First-principles data

When the (110) surface of NiAgCu2 (P4mm) (5.7 Å film) is calculated with DFT-PBEsol, the electronic DOS in a window of about ±0.2 eV centered on the Fermi energy is 0.787 states/eV per atom.
When the orthorhombic Hf4CN(100) surface (#65) (7.6-Å-thick slab) is calculated with DFT-PBEsol, the electronic DOS in a window of about ±0.2 eV centered on the Fermi energy is 0.822 states/eV per atom.
We ran DFT-PBEsol on tetragonal Nb2WCrN2 (#99) and found that its electronic DOS in a window of about ±0.2 eV centered on the Fermi energy is 0.331 states/eV per atom.
When the monoclinic calcium diantimonide(010) surface (#11) (10.7-Å-thick slab) is calculated with DFT-PBEsol, the electronic DOS in a window of about ±0.2 eV centered on the Fermi energy is 0.612 states/eV per atom.
We ran PBE+D3(BJ) on rhombohedral ReSTe (#160) and found that its electronic DOS in a window of about ±0.2 eV centered on the Fermi energy is 0.810 states/eV per atom and its average electron speed at the Fermi level is 2.920 10⁵ m/s.
We ran DFT-PBE on the (100) surface of FeB-type HfSi (Pnma) (6.9 Å film) and found that its electronic DOS in a window of about ±0.2 eV centered on the Fermi energy is 0.487 states/eV per atom.
When the hexagonal PtTe(10-10) surface (#194) (18.3-Å-thick slab) is calculated with DFT-r2SCAN, the electronic DOS in a window of about ±0.2 eV centered on the Fermi energy is 0.503 states/eV per atom.
When the orthorhombic ScTaPt2(010) surface (#38) (8.7-Å-thick slab) is calculated with DFT-PBE, the electronic DOS in a window of about ±0.2 eV centered on the Fermi energy is 0.453 states/eV per atom.
When HfCuGe (I4/mmm) is calculated with DFT-PBE, the electronic DOS in a window of about ±0.2 eV centered on the Fermi energy is 0.273 states/eV per atom.
We ran AM05 on δ′-niobium(III) nitride (#194) and found that its electronic DOS in a window of about ±0.2 eV centered on the Fermi energy is 0.204 states/eV per atom and its average electron speed at the Fermi level is 4.755 10⁵ m/s.
We ran DFT-PBEsol on the cubic cobalt metal(001) surface (#227) (5.9-Å-thick slab) and found that its electronic DOS in a window of about ±0.2 eV centered on the Fermi energy is 1.225 states/eV per atom, its spin polarization around the Fermi energy is -78.61 % and its largest local spin magnetic moment μ_spin is 1.815 Bohr magnetons.
We ran DFT (LDA) on the (110) surface of B2 CoAl (Pm-3m) (7.9 Å film) and found that its electronic DOS in a window of about ±0.2 eV centered on the Fermi energy is 0.652 states/eV per atom.